DFT results

Q: What does DFT (PBE) give for CuCo (112̄0) in #187 (3.7 Å film)?
A: The nearest-neighbor distance averaged over all atoms is 2.357 Å, the height difference between the highest and lowest nuclei in the film is 2.483 Å and the shortest interatomic distance d_min is 2.163 Å.

Q: What does DFT (PBEsol) give for ZrSrO₃ (001) in #62 (11.5 Å film)?
A: The nearest-neighbor distance averaged over all atoms is 2.112 Å, the height difference between the highest and lowest nuclei in the film is 10.43 Å and the shortest interatomic distance d_min is 1.925 Å.